formula & space group & method & result & experimental value \\
\hline
IrH2Br6 & C2/c & HSE06 & calculated smallest direct band-gap energy Eg,dir 0.96 eV & - \\
Y2O(CN2)2 & C2/c & HSE06 & calculated smallest direct band-gap energy Eg,dir 4.93 eV; calculated band gap with SOC 4.74 eV & - \\
orthorhombic Bi2Se3 & Pnma & GW (G0W0@r2SCAN) & calculated smallest direct band-gap energy Eg,dir 1.57 eV; renormalisation factor Z at the valence-band maximum 0.75; Z(CBM) 0.78; calculated band gap with SOC 1.07 eV; calculated smallest same-k valence-to-conduction gap with SOC 1.07 eV & Bi2Se3 (phase not stated): band gap = 0.3 eV (direct); Bi2Se3 (tetradymite type, R-3m): band gap = 0.28 eV \\
Rb2MnSeS2 & C2/m & HSE06 & calculated smallest direct band-gap energy Eg,dir 1.14 eV & - \\
Rb2Cu(SO4)2·6H2O & P21/c & r2SCAN & calculated smallest direct band-gap energy Eg,dir 1.48 eV & - \\
C12H30I4N2 & C2/m & HSE06 & calculated smallest direct band-gap energy Eg,dir 2.81 eV; calculated band gap with SOC 2.65 eV; calculated smallest same-k valence-to-conduction gap with SOC 2.65 eV & - \\
Ba4SbPO & I4mm & HSE06 & calculated smallest direct band-gap energy Eg,dir 1.21 eV; calculated band gap with SOC 1.07 eV; calculated smallest same-k valence-to-conduction gap with SOC 1.07 eV & - \\
CdGa4Sb4Se & R3m & GW (G0W0@r2SCAN) & calculated smallest direct band-gap energy Eg,dir 0.74 eV; renormalisation factor Z at the valence-band maximum 0.75; Z(CBM) 0.76; calculated band gap with SOC 0.53 eV; calculated smallest same-k valence-to-conduction gap with SOC 0.53 eV & - \\